| compound | space group | theory | result |
|---|---|---|---|
| Mg2CdSnS4 | #25 | rev-vdW-DF2 | mass per unit volume 3.418 g cm⁻³; mean NN distance 2.538 angstrom; unit cell dimension a 7.009 angstrom; unit-cell edge length b 7.028 angstrom; c-axis length 4.023 angstrom; mean S-site bond distance (CN = 4) 2.599 angstrom |
| Hg2AsBr | #166 | GGA-PBE | mass per unit volume 8.663 g cm⁻³; mean NN distance 2.906 angstrom; unit cell dimension a 4.176 angstrom; c-axis length 21.17 angstrom; mean As-site bond distance (CN = 6) 2.815 angstrom |